Computed values

Q: What does mBEEF give for a P dopant on a S site in HfTaS2Se2 [C2/m] (1/12 substitution) (remark: doubtful: it includes the strain energy of another functional's geometry)?
A: The substitutional energy is 1.37 eV.

Q: What does SevenNet-l3i5 (machine-learned potential) give for a Li dopant on a Ta site (site 2 of 2) in 4Hb-TaS2 (1/12 substitution) (remark: doubtful: it includes the strain energy of another functional's geometry)?
A: The substitutional energy is 1.89 eV.

Task: estimate the r2SCAN+SOC result for Au substituting for In in InTe [Fm-3m] (1 in 16) (remark: doubtful: it includes the strain energy of another functional's geometry).
Answer: substitutional energy 0.70 eV

Task: estimate the PBEsol result for a Zn dopant on a Pd site in BaPd2P [I41/amd] (1/16 substitution).
Answer: substitutional energy 0.25 eV

Task: estimate the LDA result for Cd substituting for Al (site 1 of 2) in HgAl2S4 [I-4] (1 in 10) (remark: doubtful: it includes the strain energy of another functional's geometry).
Answer: substitutional energy 3.13 eV

Q: What does PET-OMat-S (machine-learned potential) give for a Ga dopant on a Zn site (site 1 of 3) in Cu6Zn3Sn3S8Se4 [Cm] (1/6 substitution)?
A: The substitutional energy is 0.50 eV.

Task: estimate the r2SCAN+SOC result for Pb substituting for In in HfPdIn [P31m] (1 in 9) (remark: doubtful: it includes the strain energy of another functional's geometry).
Answer: substitutional energy 0.79 eV

Task: estimate the r2SCAN+D3(BJ) result for Zr substituting for Bi (site 1 of 2) in Sr2Bi2O5 [P21/m] (1 in 8) (remark: doubtful: it includes the strain energy of another functional's geometry).
Answer: substitutional energy -4.39 eV

Task: estimate the PBEsol result for an As dopant on an In site in Ni3In [Pm-3m] (1/8 substitution).
Answer: substitutional energy -0.69 eV

Task: estimate the r2SCAN result for a S dopant on a Se site (site 2 of 2) in Sc4BiAsSe2 [P2/m] (1/8 substitution).
Answer: substitutional energy -0.60 eV

Q: What does optPBE-vdW give for I substituting for S (site 2 of 6) in Cd3Zn5S6Te2 [P3m1] (1 in 18) (remark: doubtful: it includes the strain energy of another functional's geometry)?
A: The substitutional energy is 1.28 eV.

Task: estimate the r2SCAN result for a Mg dopant on a Sc site in ScRh3C [Pm-3m] (1/8 substitution).
Answer: substitutional energy 1.23 eV

Q: What does LDA give for a C dopant on a N site (site 1 of 3) in N5S5Cl [C2/c] (1/20 substitution) (remark: doubtful: it includes the strain energy of another functional's geometry)?
A: The substitutional energy is 3.09 eV.

Task: estimate the LDA result for a Cd dopant on a Ca site in tetragonal CaSi2 (1/18 substitution) (remark: doubtful: it includes the strain energy of another functional's geometry).
Answer: substitutional energy 3.29 eV

Q: What does r2SCAN give for a Mo dopant on a Nb site in KNbO3 [P4mm] (1/6 substitution) (remark: doubtful: it includes the strain energy of another functional's geometry)?
A: The substitutional energy is 3.23 eV.

Task: estimate the HSE06 result for Cu substituting for Fe (13-fold site) in Fe2Si [P-62m] (1 in 18).
Answer: substitutional energy 0.62 eV

Q: What does HSE06 give for Ge substituting for P (next to 4 In) in In5GaP4As2 [P-4m2] (1 in 8) (remark: doubtful: it includes the strain energy of another functional's geometry)?
A: The substitutional energy is 1.71 eV.

Q: What does SG4 give for a Se dopant on a P site in HfZrAsP [P-6m2] (1/8 substitution) (remark: doubtful: it includes the strain energy of another functional's geometry)?
A: The substitutional energy is 0.78 eV.

Task: estimate the PBEsol result for a Si dopant on an Al site (11-fold site) in CrPt2Al4 [C2/m] (1/24 substitution).
Answer: substitutional energy 0.70 eV

Task: estimate the r2SCAN+rVV10 result for a Co dopant on a Si site (site 4 of 5) in SiC [P3m1] (1/20 substitution).
Answer: substitutional energy 3.93 eV

Task: estimate the optPBE-vdW result for a Ga dopant on an Al site (6-fold site) in Ba7Al13 [P-3m1] (1/26 substitution) (remark: doubtful: it includes the strain energy of another functional's geometry).
Answer: substitutional energy -0.20 eV

Task: estimate the r2SCAN result for an As dopant on a Ge site (next to 4 Si) in GeSi3 [Pm] (1/8 substitution).
Answer: substitutional energy 0.38 eV

Task: estimate the r2SCAN+D3(BJ) result for a Ge dopant on a Nb site in Nb2O5 [P-1] (1/8 substitution) (remark: doubtful: it includes the strain energy of another functional's geometry).
Answer: substitutional energy 6.22 eV

Q: What does r2SCAN+D3(BJ)-ATM+SOC give for Ge substituting for Sb in Al6PAs4Sb [Pm] (1 in 4) (remark: doubtful: it includes the strain energy of another functional's geometry)?
A: The substitutional energy is 0.80 eV.